dimerized Si(100)-(2×1) slab bearing one NH₂ per dimer along one side of the row and one H per dimer along the other, bis(cyclopentadienyl)ruthenium adsorbed, lateral cell area: 1.18 nm² | transition-state theory on rev-vdW-DF2//r²SCAN+rVV10 (remark: not checked against measurements) | Arrhenius activation energy of molecular desorption at 250 °C 0.50 eV | base-10 logarithm of the rate constant for desorption of the intact molecule in s⁻¹ at 150 °C 10.5 | base-10 logarithm of the rate constant for desorption of the intact molecule in s⁻¹ at 250 °C 11.7 | base-10 logarithm of the rate constant for desorption of the intact molecule in s⁻¹ at 350 °C 12.4 | base-10 logarithm of the rate constant for desorption of the intact molecule in s⁻¹ at 450 °C 13.0
bare a-Al₂O₃, (1-ethyl-1,4-cyclohexadiene)(ethylbenzene)ruthenium adsorbed, lateral cell area: 1.11 nm² | transition-state theory on ωB97M-V//r²SCAN+rVV10 (remark: not checked against measurements; crowded by its periodic images; includes a rearrangement of the surface; one patch of a glass that a learned potential made) | Arrhenius activation energy of molecular desorption at 250 °C 1.95 eV | base-10 logarithm of the rate constant for desorption of the intact molecule in s⁻¹ at 150 °C -4.3 | base-10 logarithm of the rate constant for desorption of the intact molecule in s⁻¹ at 250 °C 0.2 | base-10 logarithm of the rate constant for desorption of the intact molecule in s⁻¹ at 350 °C 3.2 | base-10 logarithm of the rate constant for desorption of the intact molecule in s⁻¹ at 450 °C 5.3
amorphous HfO₂ with 6.7×10¹⁴ OH/cm², MoO2Cl2 adsorbed on a full inhibitor layer of bis(dimethylamino)dimethylsilane (bound by SiMe2(NMe2)2 + H* → SiC4H12N* + C2H7N; 1.7 per nm²), lateral cell area: 1.19 nm² | transition-state theory on rev-vdW-DF2//r²SCAN+rVV10 (remark: not checked against measurements; one patch of a glass that a learned potential made; with estimated vibrations) | Arrhenius activation energy of molecular desorption at 400 °C 1.30 eV | base-10 logarithm of the rate constant for desorption of the intact molecule in s⁻¹ at 250 °C 5.4 | base-10 logarithm of the rate constant for desorption of the intact molecule in s⁻¹ at 400 °C 8.2 | base-10 logarithm of the rate constant for desorption of the intact molecule in s⁻¹ at 550 °C 9.9
amorphous MoO₃ with an OH density of 4.1 nm⁻², as a model of native Mo oxide, dimethylbis(methylcyclopentadienyl)hafnium adsorbed, lateral cell area: 1.46 nm² | transition-state theory on rev-vdW-DF2//r²SCAN+rVV10 (remark: not checked against measurements; one patch of a glass that a learned potential made) | Arrhenius activation energy of molecular desorption at 250 °C 0.69 eV | base-10 logarithm of the rate constant for desorption of the intact molecule in s⁻¹ at 150 °C 9.3 | base-10 logarithm of the rate constant for desorption of the intact molecule in s⁻¹ at 250 °C 10.9 | base-10 logarithm of the rate constant for desorption of the intact molecule in s⁻¹ at 350 °C 12.0 | base-10 logarithm of the rate constant for desorption of the intact molecule in s⁻¹ at 450 °C 12.7
pristine W-terminated WC(0001) surface, tricarbonyl(trimethylenemethane)ruthenium adsorbed on a full inhibitor layer of aniline (bound by aniline → C6H6N* + ½ H2; 3.4 per nm²), less one molecule per cell,, lateral cell area: 0.88 nm² | transition-state theory on r²SCAN+rVV10 (remark: not checked against measurements; the layer has a lower form; with estimated vibrations) | Arrhenius activation energy of molecular desorption at 250 °C 1.93 eV | log10(ν_des / s⁻¹) for desorption of the intact molecule at 250 °C 20.2 | base-10 logarithm of the rate constant for desorption of the intact molecule in s⁻¹ at 150 °C -2.8 | base-10 logarithm of the rate constant for desorption of the intact molecule in s⁻¹ at 250 °C 1.6 | base-10 logarithm of the rate constant for desorption of the intact molecule in s⁻¹ at 350 °C 4.6
Ru(0001), with a full layer of H in fcc hollows, tetrakis(dimethylamido)hafnium adsorbed, 1.01 nm² cell | transition-state theory on optB88-vdW//r²SCAN+rVV10 (remark: not checked against measurements; another reaction may be faster) | Arrhenius activation energy of molecular desorption at 250 °C 1.09 eV | base-10 logarithm of the rate constant for desorption of the intact molecule in s⁻¹ at 150 °C 7.1 | base-10 logarithm of the rate constant for desorption of the intact molecule in s⁻¹ at 250 °C 9.7 | base-10 logarithm of the rate constant for desorption of the intact molecule in s⁻¹ at 350 °C 11.3 | base-10 logarithm of the rate constant for desorption of the intact molecule in s⁻¹ at 450 °C 12.5
bare W(110), MoCl5 adsorbed on a full inhibitor layer of 1,2-ethanedithiol (bound by ethanedithiol → C2H5S2* + ½ H2; 3.4 per nm²), less one molecule per cell,, 1.48 nm² cell | transition-state theory on optB88-vdW//r²SCAN+rVV10 (remark: not checked against measurements; the inhibitors move aside, over an unknown barrier; with estimated vibrations) | Arrhenius activation energy of molecular desorption at 400 °C 5.11 eV | base-10 logarithm of the rate constant for desorption of the intact molecule in s⁻¹ at 250 °C -30.5 | base-10 logarithm of the rate constant for desorption of the intact molecule in s⁻¹ at 400 °C -19.6 | base-10 logarithm of the rate constant for desorption of the intact molecule in s⁻¹ at 550 °C -12.6
bare Cu(111), (1-ethyl-1,4-cyclohexadiene)(ethylbenzene)ruthenium adsorbed, 1.48 nm² cell | transition-state theory on optB88-vdW//r²SCAN+rVV10 (remark: not checked against measurements) | Arrhenius activation energy of molecular desorption at 250 °C 1.06 eV | base-10 logarithm of the rate constant for desorption of the intact molecule in s⁻¹ at 150 °C 5.1 | base-10 logarithm of the rate constant for desorption of the intact molecule in s⁻¹ at 250 °C 7.5 | base-10 logarithm of the rate constant for desorption of the intact molecule in s⁻¹ at 350 °C 9.1 | base-10 logarithm of the rate constant for desorption of the intact molecule in s⁻¹ at 450 °C 10.3
bare NiAl(110), MoO2Cl2 adsorbed on a full inhibitor layer of butanethiol (bound by BuSH → C4H9S* + ½ H2; 6.5 per nm²), less one molecule per cell,, 0.92 nm² cell | transition-state theory on optB88-vdW//r²SCAN+rVV10 (remark: not checked against measurements; it binds more strongly between the inhibitors; the adsorbed precursor is ionized, so this holds only at about one per cell; the reference layer relaxed to a lower form; with estimated vibrations) | Arrhenius activation energy of molecular desorption at 400 °C 0.84 eV | base-10 logarithm of the rate constant for desorption of the intact molecule in s⁻¹ at 250 °C 8.3 | base-10 logarithm of the rate constant for desorption of the intact molecule in s⁻¹ at 400 °C 10.2 | base-10 logarithm of the rate constant for desorption of the intact molecule in s⁻¹ at 550 °C 11.3
hydroxylated monoclinic ZrO₂(1̄11) with 4.5 bridging OH nm⁻², bis(acetylacetonato)dicarbonylruthenium adsorbed, lateral cell area: 1.33 nm² | transition-state theory on rev-vdW-DF2//r²SCAN+rVV10 (remark: not checked against measurements; crowded by its periodic images; includes a rearrangement of the surface; the adsorbed molecule has a nearly broken bond) | Arrhenius activation energy of molecular desorption at 250 °C 1.56 eV | base-10 logarithm of the rate constant for desorption of the intact molecule in s⁻¹ at 150 °C 2.9 | base-10 logarithm of the rate constant for desorption of the intact molecule in s⁻¹ at 250 °C 6.4 | base-10 logarithm of the rate constant for desorption of the intact molecule in s⁻¹ at 350 °C 8.8 | base-10 logarithm of the rate constant for desorption of the intact molecule in s⁻¹ at 450 °C 10.5
amorphous SiO2 with 4.1 OH per nm², HfCl4 adsorbed on a full inhibitor layer of octylphosphonic acid (bound by OctPO3H2 + OH* → PC8H18O3* + H2O; 4.1 per nm²), 1.45 nm² cell | transition-state theory on ωB97M-V//r²SCAN+rVV10 (remark: not checked against measurements; one patch of a glass that a learned potential made; the slab has a lower form; with estimated vibrations) | Arrhenius activation energy of molecular desorption at 250 °C 0.43 eV | base-10 logarithm of the rate constant for desorption of the intact molecule in s⁻¹ at 150 °C 11.3 | base-10 logarithm of the rate constant for desorption of the intact molecule in s⁻¹ at 250 °C 12.3 | base-10 logarithm of the rate constant for desorption of the intact molecule in s⁻¹ at 350 °C 12.9
disordered RuO2 layer on Ru(0001), with 3.8 OH per nm² (a model of ruthenium's native oxide), H2 adsorbed on a full inhibitor layer of acetylacetone (enol) (bound by Hacac + OH* → C5H7O2* + H2O; 2.5 per nm²), 1.57 nm² cell | transition-state theory on r²SCAN+rVV10 (remark: this method missed its lab check on layers' densities and losses; may be too slow, as its settled product isn't used; one patch of a glass that a learned potential made) | Arrhenius activation energy of molecular desorption at 250 °C 0.01 eV | log10(ν_des / s⁻¹) for desorption of the intact molecule at 250 °C 12.9 | base-10 logarithm of the rate constant for desorption of the intact molecule in s⁻¹ at 150 °C 12.8 | base-10 logarithm of the rate constant for desorption of the intact molecule in s⁻¹ at 250 °C 12.8 | base-10 logarithm of the rate constant for desorption of the intact molecule in s⁻¹ at 350 °C 12.8 | base-10 logarithm of the rate constant for desorption of the intact molecule in s⁻¹ at 450 °C 12.8
bare cubic TaN(100), distorted, MoCl5 adsorbed, 1.54 nm² cell | transition-state theory on r²SCAN+rVV10 (remark: not checked against measurements; a structure isn't fully relaxed; includes a rearrangement of the surface; the ideal slab's distortion is peculiar to this cell) | Arrhenius activation energy of molecular desorption at 250 °C 8.14 eV | log10(ν_des / s⁻¹) for desorption of the intact molecule at 250 °C 19.4 | base-10 logarithm of the rate constant for desorption of the intact molecule in s⁻¹ at 150 °C -77.6 | base-10 logarithm of the rate constant for desorption of the intact molecule in s⁻¹ at 250 °C -59.0 | base-10 logarithm of the rate constant for desorption of the intact molecule in s⁻¹ at 350 °C -46.4 | base-10 logarithm of the rate constant for desorption of the intact molecule in s⁻¹ at 450 °C -37.4
clean Rh(111), MoOCl4 adsorbed, lateral cell area: 0.99 nm² | transition-state theory on rev-vdW-DF2//r²SCAN+rVV10 (remark: this method missed its lab check on desorption; a lower, reacted state exists; its electronic state is in doubt; r2SCAN+rVV10's magnetism here may be an artefact) | Arrhenius activation energy of molecular desorption at 250 °C 3.17 eV | base-10 logarithm of the rate constant for desorption of the intact molecule in s⁻¹ at 150 °C -20.7 | base-10 logarithm of the rate constant for desorption of the intact molecule in s⁻¹ at 250 °C -13.4 | base-10 logarithm of the rate constant for desorption of the intact molecule in s⁻¹ at 350 °C -8.5 | base-10 logarithm of the rate constant for desorption of the intact molecule in s⁻¹ at 450 °C -5.0
(0001) facet of wurtzite-type ZnO bearing 5.6 bridging hydroxyl (OH) groups per square nanometer, MoF6 adsorbed, lateral cell area: 1.08 nm² | transition-state theory on r²SCAN+rVV10 (remark: not checked against measurements; includes a rearrangement of the surface; the polar slab has an unscreened field) | Arrhenius activation energy of molecular desorption at 250 °C 3.20 eV | log10(ν_des / s⁻¹) for desorption of the intact molecule at 250 °C 17.4 | base-10 logarithm of the rate constant for desorption of the intact molecule in s⁻¹ at 150 °C -20.7 | base-10 logarithm of the rate constant for desorption of the intact molecule in s⁻¹ at 250 °C -13.4 | base-10 logarithm of the rate constant for desorption of the intact molecule in s⁻¹ at 350 °C -8.5 | base-10 logarithm of the rate constant for desorption of the intact molecule in s⁻¹ at 450 °C -4.9
clean Ta(110), (dimethylamino)trimethylsilane adsorbed, lateral cell area: 1.23 nm² | transition-state theory on optB88-vdW//r²SCAN+rVV10 (remark: not checked against measurements) | Arrhenius activation energy of molecular desorption at 250 °C 0.97 eV | base-10 logarithm of the rate constant for desorption of the intact molecule in s⁻¹ at 150 °C 6.8 | base-10 logarithm of the rate constant for desorption of the intact molecule in s⁻¹ at 250 °C 9.1 | base-10 logarithm of the rate constant for desorption of the intact molecule in s⁻¹ at 350 °C 10.5 | base-10 logarithm of the rate constant for desorption of the intact molecule in s⁻¹ at 450 °C 11.6
model of the native oxide film on cobalt, wurtzite CoO(0001) with bridging OH at a surface density of 5.7 nm⁻², MoO2Cl2 adsorbed on a full inhibitor layer of butylphosphonic acid (bound by BuPO3H2 → PC4H10O3* + H*; 2.8 per nm²), less one molecule per cell,, lateral cell area: 1.40 nm² | transition-state theory on HSE06-D3(BJ)//r²SCAN+rVV10 (remark: not checked against measurements; with estimated vibrations) | Arrhenius activation energy of molecular desorption at 400 °C 2.06 eV | base-10 logarithm of the rate constant for desorption of the intact molecule in s⁻¹ at 250 °C -2.1 | base-10 logarithm of the rate constant for desorption of the intact molecule in s⁻¹ at 400 °C 2.3 | base-10 logarithm of the rate constant for desorption of the intact molecule in s⁻¹ at 550 °C 5.1
clean (100) surface of TiN, tricarbonyl(1,3-cyclohexadiene)ruthenium adsorbed on a full inhibitor layer of 3-hexyne (bound by hexyne → C6H9* + ½ H2; 2.8 per nm²), less one molecule per cell,, lateral cell area: 1.78 nm² | transition-state theory on r²SCAN+rVV10 (remark: not checked against measurements; with estimated vibrations) | Arrhenius activation energy of molecular desorption at 250 °C 0.95 eV | log10(ν_des / s⁻¹) for desorption of the intact molecule at 250 °C 19.8 | base-10 logarithm of the rate constant for desorption of the intact molecule in s⁻¹ at 150 °C 8.5 | base-10 logarithm of the rate constant for desorption of the intact molecule in s⁻¹ at 250 °C 10.7 | base-10 logarithm of the rate constant for desorption of the intact molecule in s⁻¹ at 350 °C 12.1
clean Mo(110), MoF6 adsorbed on a full inhibitor layer of trimethoxy(propyl)silane (bound by Si(nPr)(OMe)3 → SiC5H13O2* + CH2O* + ½ H2; 2.0 per nm²), less one molecule per cell,, lateral cell area: 1.54 nm² | transition-state theory on r²SCAN+rVV10 (remark: not checked against measurements; the reference layer relaxed to a lower form; with estimated vibrations) | Arrhenius activation energy of molecular desorption at 400 °C 4.89 eV | log10(ν_des / s⁻¹) for desorption of the intact molecule at 400 °C 16.2 | base-10 logarithm of the rate constant for desorption of the intact molecule in s⁻¹ at 250 °C -30.9 | base-10 logarithm of the rate constant for desorption of the intact molecule in s⁻¹ at 400 °C -20.4 | base-10 logarithm of the rate constant for desorption of the intact molecule in s⁻¹ at 550 °C -13.7
amorphous Ta2O5 with 4.7 OH per nm², carrying the product of O-H* + Mo(C6H6)2 → O-Mo(C6H6)(C6H6·H)*, H2 adsorbed, 1.27 nm² cell | transition-state theory on optB88-vdW//r²SCAN+rVV10 (remark: not checked against measurements; one patch of a glass that a learned potential made; the slab has a lower form) | Arrhenius activation energy of molecular desorption at 250 °C 0.01 eV | base-10 logarithm of the rate constant for desorption of the intact molecule in s⁻¹ at 150 °C 12.4 | base-10 logarithm of the rate constant for desorption of the intact molecule in s⁻¹ at 250 °C 12.5 | base-10 logarithm of the rate constant for desorption of the intact molecule in s⁻¹ at 350 °C 12.5 | base-10 logarithm of the rate constant for desorption of the intact molecule in s⁻¹ at 450 °C 12.4
amorphous Si₂N₂O surface model with NH₂, OH and NH groups at respective areal densities of 1.7, 3.4 and 3.4 nm⁻², bis(cyclopentadienyl)ruthenium adsorbed, lateral cell area: 1.18 nm² | transition-state theory on ωB97M-V//r²SCAN+rVV10 (remark: not checked against measurements; one patch of a glass that a learned potential made; the slab has a lower form) | Arrhenius activation energy of molecular desorption at 250 °C 0.75 eV | base-10 logarithm of the rate constant for desorption of the intact molecule in s⁻¹ at 150 °C 7.6 | base-10 logarithm of the rate constant for desorption of the intact molecule in s⁻¹ at 250 °C 9.3 | base-10 logarithm of the rate constant for desorption of the intact molecule in s⁻¹ at 350 °C 10.5 | base-10 logarithm of the rate constant for desorption of the intact molecule in s⁻¹ at 450 °C 11.3
Si₀.₅Ge₀.₅(100):OH,H with OH on Si and H on Ge in each dimer, alternating sides along the row, MoO2Cl2 adsorbed, lateral cell area: 1.22 nm² | transition-state theory on r²SCAN+rVV10 (remark: not checked against measurements; a lower, reacted state exists; one random arrangement of the alloy) | Arrhenius activation energy of molecular desorption at 250 °C 0.81 eV | log10(ν_des / s⁻¹) for desorption of the intact molecule at 250 °C 17.7 | base-10 logarithm of the rate constant for desorption of the intact molecule in s⁻¹ at 150 °C 8.0 | base-10 logarithm of the rate constant for desorption of the intact molecule in s⁻¹ at 250 °C 9.8 | base-10 logarithm of the rate constant for desorption of the intact molecule in s⁻¹ at 350 °C 11.1 | base-10 logarithm of the rate constant for desorption of the intact molecule in s⁻¹ at 450 °C 12.0
a-Si₃N₄ with 4.3 NH₂/nm² and 4.3 NH/nm², bis(N,N'-diisopropylacetamidinato)cobalt adsorbed, lateral cell area: 2.33 nm² | transition-state theory on r²SCAN+rVV10 (remark: not checked against measurements; one patch of a glass that a learned potential made; the slab has a lower form) | Arrhenius activation energy of molecular desorption at 250 °C 1.15 eV | log10(ν_des / s⁻¹) for desorption of the intact molecule at 250 °C 19.3 | base-10 logarithm of the rate constant for desorption of the intact molecule in s⁻¹ at 150 °C 5.7 | base-10 logarithm of the rate constant for desorption of the intact molecule in s⁻¹ at 250 °C 8.3 | base-10 logarithm of the rate constant for desorption of the intact molecule in s⁻¹ at 350 °C 10.1 | base-10 logarithm of the rate constant for desorption of the intact molecule in s⁻¹ at 450 °C 11.3
clean (100) surface of TiC, tricarbonyl(trimethylenemethane)ruthenium adsorbed on a full inhibitor layer of butanethiol (bound by BuSH → C4H9S* + H*; 2.5 per nm²), less one molecule per cell,, lateral cell area: 1.21 nm² | transition-state theory on r²SCAN+rVV10 (remark: not checked against measurements; with estimated vibrations) | Arrhenius activation energy of molecular desorption at 250 °C 1.56 eV | log10(ν_des / s⁻¹) for desorption of the intact molecule at 250 °C 19.9 | base-10 logarithm of the rate constant for desorption of the intact molecule in s⁻¹ at 150 °C 1.3 | base-10 logarithm of the rate constant for desorption of the intact molecule in s⁻¹ at 250 °C 4.8 | base-10 logarithm of the rate constant for desorption of the intact molecule in s⁻¹ at 350 °C 7.3
clean Co(0001), HfCl4 adsorbed on a full inhibitor layer of trimethoxy(propyl)silane (bound by Si(nPr)(OMe)3 → SiC6H15O3* + ½ H2; 1.4 per nm²), lateral cell area: 1.47 nm² | transition-state theory on rev-vdW-DF2//r²SCAN+rVV10 (remark: not checked against measurements; the inhibitors move aside, over an unknown barrier; with estimated vibrations) | Arrhenius activation energy of molecular desorption at 250 °C 2.03 eV | base-10 logarithm of the rate constant for desorption of the intact molecule in s⁻¹ at 150 °C -7.9 | base-10 logarithm of the rate constant for desorption of the intact molecule in s⁻¹ at 250 °C -3.2 | base-10 logarithm of the rate constant for desorption of the intact molecule in s⁻¹ at 350 °C -0.1
amorphous TiO₂ carrying chemisorbed O-Mo(PhEt)(PhEt·H)* (from Mo(PhEt)2 + O-H*, H added to one PhEt), 4.1 OH per nm², H2 adsorbed, lateral cell area: 1.46 nm² | transition-state theory on optB88-vdW//r²SCAN+rVV10 (remark: not checked against measurements; one patch of a glass that a learned potential made; the precursor's own reaction is doubtful) | Arrhenius activation energy of molecular desorption at 250 °C 0.03 eV | base-10 logarithm of the rate constant for desorption of the intact molecule in s⁻¹ at 150 °C 11.8 | base-10 logarithm of the rate constant for desorption of the intact molecule in s⁻¹ at 250 °C 11.9 | base-10 logarithm of the rate constant for desorption of the intact molecule in s⁻¹ at 350 °C 12.0 | base-10 logarithm of the rate constant for desorption of the intact molecule in s⁻¹ at 450 °C 12.0
amorphous WO3 with 4.1 OH per nm² (a model of tungsten's native oxide), MoCl5 adsorbed on a full inhibitor layer of trimethoxy(propyl)silane (bound by Si(nPr)(OMe)3 + H* → SiC5H13O2* + CH4O; 2.0 per nm²), less one molecule per cell,, 1.46 nm² cell | transition-state theory on r²SCAN+rVV10 (remark: not checked against measurements; one patch of a glass that a learned potential made; with estimated vibrations) | Arrhenius activation energy of molecular desorption at 400 °C 0.85 eV | log10(ν_des / s⁻¹) for desorption of the intact molecule at 400 °C 17.3 | base-10 logarithm of the rate constant for desorption of the intact molecule in s⁻¹ at 250 °C 9.1 | base-10 logarithm of the rate constant for desorption of the intact molecule in s⁻¹ at 400 °C 10.9 | base-10 logarithm of the rate constant for desorption of the intact molecule in s⁻¹ at 550 °C 12.1